First-principles data

A (11-20)-oriented surface of 2H-BaMnO3 in P6_3/mmc (t_film = 8.6 Å) was studied in PBEsol (remark: not the ground state; doubtful: it includes the strain energy of another functional's geometry), where its surface energy γ equals 0.9 J m-2.
Within r²SCAN+rVV10, the (110) surface of Cu4OSe in P-43m (13.2 Å film) is found to have an electron affinity χ of 4.8 eV.
A (11-20)-oriented surface of SnSi2 in P3m1 (d_slab = 6.2 Å, hydrogen termination) was studied in HSE06@PBE, where its electron affinity χ equals 3.1 eV.
Within PBE, a sheet of ReSSe is found to have a computed band gap E_g of 0.0 eV.
Cl substituting for Se (site 2 of 4) in WSSe in P3m1 (1 in 12) was studied in LDA (remark: doubtful: it includes the strain energy of another functional's geometry), where its substitution energy E_sub equals 0.6 eV.
Within PBEsol, a (010)-oriented surface of TaNbO5 in Cm (t_film = 7.7 Å) is found to have a computed min. direct gap of 2.872 eV.
Mo substituting for Ti in rock-salt TiN in Fm-3m (1 in 16) was studied in PBEsol, where its substitution energy E_sub equals 3.0 eV.
Zn4S3O in P-43m was studied in PET-OMAD-S+D3(BJ) (machine-learned potential), where its Debye temperature derived from elastic moduli equals 350.7 K.
A (110)-oriented surface of ZrPtSi in F-43m (t_film = 8.7 Å) was studied in PET-OMat-S+D3(BJ) (machine-learned potential), where its surface energy γ equals 2.4 J m-2.
Within r2SCAN, the (010) surface of cotunnite-type CaH2 in Pnma (8.8 Å film) is found to have a computed band gap E_g of 3.8 eV.
MgZrRuGa in F-43m was studied in PET-OMAD-S (machine-learned potential), where its bulk modulus B equals 125 GPa.
Within PBE+D3(BJ), the point defect Ge_N in Ga2Al2NP3 in C2 (substituted fraction x = 1/4) (remark: doubtful: it includes the strain energy of another functional's geometry) is found to have a substitution energy E_sub of 3.2 eV.
A neutral Sr vacancy in Sr2ZrRuO6 in I4/m (30-atom cell) was studied in PBEsol (remark: doubtful: the cell isn't fully relaxed), where its density of electronic states g(E) within roughly 0.4 eV on either side of the Fermi level equals 0.289 states/eV per atom, its spin polarization near the Fermi level equals -2.21 %, its total spin moment per cell equals 7.577 μB and its largest local spin magnetic moment μ_spin equals 1.677 μB.
The point defect Sn_Ge^× (next to 1 Si and 3 Sn) in Sn2GeSi in P3m1 (32 atoms/cell) was studied in PBE, where its density of electronic states g(E) within roughly 0.4 eV on either side of the Fermi level equals 0.135 states/eV per atom.
Within PBE+D3(BJ), a 2D sheet of Sn5S7Se3 in Cm (1-layer slab) is found to have a formation energy per atom of -0.4 eV per atom.
A (001)-oriented surface of zincospiroffite (Zn2Te3O8) (t_film = 5.8 Å) was studied in SCAN, where its electron affinity χ equals 2.4 eV.
Within MACE-MPA-0+D3(BJ) (machine-learned potential), In2NP in P3m1 is found to have a formation energy per atom of 0.0 eV per atom.
The point defect N_O in double perovskite Ba2ZnMoO6 (substituted fraction x = 1/24) was studied in PBE+U, where its largest local spin magnetic moment μ_spin equals 0.251 μB.
Experiment gives GaP0.5As0.5 (alloy, F-43m) a smallest direct gap of 2.04 eV (polycrystal, 1e+17 carriers per cm³, 300 K, electroreflectance). Ga2AsP in Cm was studied in PBEsol, where its computed min. direct gap equals 0.939 eV.
Within PBE, a 2D sheet of GaTe is found to have an E_vac − E_VBM of 5.3 eV.
The point defect Co_Cu in NiCu in P-6m2 (dopant: Co, 8.33%) was studied in PBEsol (remark: doubtful), where its largest local spin magnetic moment μ_spin equals 1.694 μB.
A 2D sheet of Ga2SeS was studied in SCAN (remark: doubtful), where its electron affinity χ equals 3.8 eV.
CsRb4Ca2As3 in I4/mmm was studied in PBE (remark: doubtful), where its Voigt–Reuss–Hill shear modulus equals 10.91 GPa, its isotropic Young's modulus in the Voigt–Reuss–Hill (VRH) scheme equals 27.25 GPa, its stiffness matrix element C11 equals 34.58 GPa, its stiffness matrix element C12 equals 15.87 GPa, its stiffness matrix element C13 equals 8.06 GPa and its stiffness matrix element C33 equals 31.23 GPa.
Ge4Se3S in Pm was studied in rev-vdW-DF2, where its CBM effective mass equals 0.24 m0.